Computed values

* Ag4Pt2Ba3 (C2/m): r2SCAN meta-GGA partial DOS of Ba 5d states at E_F per eV and Ba atom 0.38, partial DOS of Pt 5d states at E_F per eV and Pt atom 0.18, partial DOS of Ag 4d states at E_F per eV and Ag atom 0.035
* NiAg2K3Br9 (P21/m): r2SCAN+U+rVV10 3p-projected electron count per K site in the occupied bands 6.0, DOS-weighted average of E − E_F over occupied K 3p states -12.75 eV, 4d-projected electron count per Ag site in the occupied bands 9.6, DOS-weighted average of E − E_F over occupied Ag 4d states -3.67 eV, 3d-projected electron count per Ni site in the occupied bands 8.3, DOS-weighted average of E − E_F over occupied Ni 3d states -3.79 eV